Computed values

Compound  Symmetry  Case  Functional  Remark  Result  lab value
Na2MgSe2  No. 72  under uniaxial strain of +1.2% in the [001] direction  DFT-PBEsol  doubtful  hole mass (harmonic mean over directions) 0.563 m_e  -
ordered PbS0.5Se0.5  -  2D sheet  DFT-PBE  doubtful  hole mass (harmonic mean over directions) 0.206 m_e  -
wurtzite magnesium sulfide  -  -  DFT (r2SCAN)  -  hole mass (harmonic mean over directions) 0.709 m_e; melting point 1801 K  MgS (Fm-3m): melting point = 2226 °C
SnSi3C4  P-43m  +1% biaxial strain in the (111) plane  GFN1-xTB (tight binding)  doubtful  hole mass (harmonic mean over directions) 1.103 m_e  -
CaSrZrSnO6  P4/mmm  -  DFT-PBEsol  -  hole mass (harmonic mean over directions) 1.415 m_e  -
InGa2N3  I-4m2  -  DFT-PBEsol  -  hole mass (harmonic mean over directions) 0.210 m_e  -
paraelectric lithium tantalate  -  under biaxial strain of +1.5% in the (0001) plane  DFT (r2SCAN)  -  hole mass (harmonic mean over directions) 1.780 m_e; energy relative to the unstrained cell 3.955 meV/atom; mean in-plane stress, positive in tension 4.335 GPa  -
HfGe3O8  No. 111  lattice fixed to that of HfSn3O8  DFT (r2SCAN)  -  hole mass (harmonic mean over directions) 0.401 m_e  -
Y2GaN3  No. 139  -  DFT-PBE  -  hole mass (harmonic mean over directions) 0.358 m_e  -
corundum-type chromia  -  (10-10) in-plane biaxial strain of +2%, no out-of-plane cell relaxation  DFT-PBEsol  doubtful  hole mass (harmonic mean over directions) 2.482 m_e  -
Rb4Pd3Ni3S8  No. 5  -  DFT (r2SCAN)  -  hole mass (harmonic mean over directions) 2.588 m_e  -
α-quartz SiO2  P3221  +3% uniaxial strain along [0001], other dimensions held  DFT-PBEsol  doubtful  hole mass (harmonic mean over directions) 3.434 m_e  -
LiYHfZrO6  No. 82  -  RPBE  -  hole mass (harmonic mean over directions) 1.230 m_e  -
Zn4S3Se  P3m1  -  PBE+D3(BJ)  -  hole mass (harmonic mean over directions) 0.411 m_e  -
Y3In5N8  No. 35  under biaxial strain of +2.4% in the (001) plane  GLLB-SC  doubtful  hole mass (harmonic mean over directions) 0.568 m_e  -
ZrSSe  -  sheet, -1.5% biaxial strain in its plane  GLLB-SC  -  hole mass (harmonic mean over directions) 0.256 m_e  -
K5Sr2Bi3  I4/mmm  -  DFT (r2SCAN)  doubtful  hole mass (harmonic mean over directions) 0.452 m_e  -
ordered In0.25Ga0.5Al0.25Se  No. 156  (0001) in-plane biaxial strain of +2%, no out-of-plane cell relaxation  PBE+D4  -  hole mass (harmonic mean over directions) 0.212 m_e  -
ordered Cd0.2Zn0.8O  No. 119  lattice fixed to that of MgZn4O5  DFT-PBEsol  doubtful  hole mass (harmonic mean over directions) 0.222 m_e  -
ordered Ti0.5Zr0.5O2  No. 7  -  RPBE  doubtful  hole mass (harmonic mean over directions) 2.886 m_e  -
TiSiC2  No. 186  -  BLYP  doubtful  hole mass (harmonic mean over directions) 1.579 m_e  -
Zn2SSe  R3m  at 3 GPa  PBE+D3  -  hole mass (harmonic mean over directions) 0.300 m_e  -
ordered Ge2PBr0.5Cl0.5  -  2D sheet  DFT (LDA)  doubtful  hole mass (harmonic mean over directions) 0.724 m_e  -
tungsten triselenide  No. 130  under biaxial strain of -1.5% in the (001) plane  r2SCAN+rVV10  -  hole mass (harmonic mean over directions) 1.260 m_e  -